DFT results

The ligand transfer F* + Al(C2H5)3 → C2H5* + AlF(C2H5)2, which hands C2H5 to a top Hf atom (originally bonded to 5 F and 1 O) on non-crystalline HfO2 with 6.7 F atoms per square nanometre (1.19 nm² cell) was studied in r2SCAN+rVV10 (remark: this method missed its lab check on barriers; a higher saddle may lie on the way; a lower path may exist; a more strongly bound state lies off this path; one patch of a glass that a learned potential made; the barrier may be largely the molecule's release from another site; the surface is metastable, as it has a lower form), where its overall barrier (largest rise from any state to a later one, desorption included) equals 1.94 eV.